Simulation summary

Crystal & Space group & System & Method & Remark & Result \\
\hline
wurtzite GaN & P6₃mc & pair made of the Ga vacancy and a substitutional Zn impurity at the Ga site, total magnetic moment 3 μB for q = -1 and 2 μB for q = -2 & DD-r²SCAN & the spin is unsure; the pair isn't bound at some charges; such barriers missed their lab check, and real ones can be far lower & Marcus electron-capture barrier, q = -1 0.60 eV \\
beta-Si₃N₄ & - & pair made of H at an interstitial site and a Si-on-N antisite, N site with Si coordination number 3 and average bond distance 1.74 Å, supercell moment 0 μB for charge +2, 1 μB for charge +1, metastable atomic arrangement for charge +2 & HISS & one charge is never the lowest (negative U); the pair isn't bound at some charges; such barriers missed their lab check, and real ones can be far lower & Marcus electron-capture barrier, q = +2 1.31 eV; classical hole capture barrier at charge +1 from the configuration coordinate diagram 0.04 eV; activation barrier for capture of a hole at charge +1, Marcus model 0.01 eV \\
cubic GaAs & - & pair made of the As vacancy and a substitutional Se impurity at the As site, total magnetic moment 0 μB for q = +2 and 1 μB for q = +1 & HSE & one charge is never the lowest (negative U); the pair isn't bound at some charges; the carrier changes its orbital on the way; one vibration describes it poorly; such barriers missed their lab check, and real ones can be far lower & Marcus electron-capture barrier, q = +2 0.02 eV; classical hole capture barrier at charge +1 from the configuration coordinate diagram 0.00 eV; activation barrier for capture of a hole at charge +1, Marcus model 0.00 eV \\
4H-SiC & P6₃mc & pair made of H at an interstitial site and a substitutional Mg impurity at the Si site, quasi-cubic (k) Si site, total magnetic moment 2 μB for q = +1 and 1 μB for q = 0, metastable configuration for q = +1 & DD-r²SCAN & such barriers missed their lab check, and real ones can be far lower & activation barrier for capture of a hole at charge 0, Marcus model 0.00 eV \\
C & Fd-3m & substitutional Mg dopant, total magnetic moment 3 μB for q = +1 and 2 μB for q = 0 & HSE & such barriers missed their lab check, and real ones can be far lower & activation barrier for capture of a hole at charge 0, Marcus model 2.31 eV \\
romarchite (SnO) & - & O vacancy, total magnetic moment 1 μB for q = +1 and 0 μB for q = 0 & DD-r²SCAN & one charge is never the lowest (negative U); such barriers missed their lab check, and real ones can be far lower & Marcus electron-capture barrier, q = +1 0.03 eV; classical hole capture barrier at charge 0 from the configuration coordinate diagram 0.01 eV; activation barrier for capture of a hole at charge 0, Marcus model 0.01 eV \\
rhombohedral AlLaO₃ & - & substitutional Cu impurity at the Al site, total magnetic moment 2 μB for q = 0 and 1 μB for q = -1 & r²SCAN & such barriers missed their lab check, and real ones can be far lower & Marcus electron-capture barrier, q = 0 0.77 eV; classical hole capture barrier at charge -1 from the configuration coordinate diagram 0.24 eV; activation barrier for capture of a hole at charge -1, Marcus model 0.17 eV \\
HfO2 & Pca21 & C on O's site, on the O site with 4 Hf neighbours at a mean 2.18 Å, net spin 1 μB at charge +5 and 0 μB at charge +4 & r²SCAN & it has rearranged away from the named sites; one charge is never the lowest (negative U); an unsure charge correction; a lower structure may be missing; such barriers missed their lab check, and real ones can be far lower & Marcus electron-capture barrier, q = +5 1.15 eV; classical hole capture barrier at charge +4 from the configuration coordinate diagram 0.07 eV; activation barrier for capture of a hole at charge +4, Marcus model 0.07 eV \\
alpha-quartz SiO₂ & - & pair made of the Si vacancy and a substitutional Sn impurity at the Si site, total magnetic moment 0 μB for q = 0 and 1 μB for q = -1 & HISS & a lower electronic state was found; the same atoms are lower as another defect; the carrier changes its orbital on the way; one vibration describes it poorly; such barriers missed their lab check, and real ones can be far lower & Marcus electron-capture barrier, q = 0 0.14 eV; classical hole capture barrier at charge -1 from the configuration coordinate diagram 0.11 eV; activation barrier for capture of a hole at charge -1, Marcus model 0.00 eV \\
hexagonal La₂O₃ & - & substitutional N impurity at the O site, total magnetic moment 2 μB for q = +3 and 1 μB for q = +2 & HSE & one charge is never the lowest (negative U); such barriers missed their lab check, and real ones can be far lower & Marcus electron-capture barrier, q = +3 1.04 eV \\
cubic Y2O3 & Ia-3 & Mn on Y's site, on the Y site with 6 O neighbours at a mean 2.28 Å, net spin 3 μB at charge +1 and 4 μB at charge 0 & r²SCAN & the host also self-traps holes; such barriers missed their lab check, and real ones can be far lower & activation barrier for capture of a hole at charge 0, Marcus model 0.02 eV \\
monoclinic Ga₂O₃ & - & pair made of the Ga vacancy and a substitutional N impurity at the O site, CN(Ga site) = 4 O at 1.84 Å on average, CN(O site) = 3 Ga at 1.87 Å on average, total moment 1 μ_B in the -1 charge state and 0 μ_B in the -2 charge state, using the metastable structure of the -2 charge state & HISS & one charge is never the lowest (negative U); the host also self-traps holes; such barriers missed their lab check, and real ones can be far lower & activation barrier for capture of a hole at charge -2, Marcus model 1.06 eV \\
Si-I & - & pair made of a substitutional Pt dopant and a substitutional In dopant, total magnetic moment 1 μB for q = 0 and 0 μB for q = -1 & r²SCAN & such barriers missed their lab check, and real ones can be far lower & Marcus electron-capture barrier, q = 0 0.01 eV; activation barrier for capture of a hole at charge -1, Marcus model 0.34 eV \\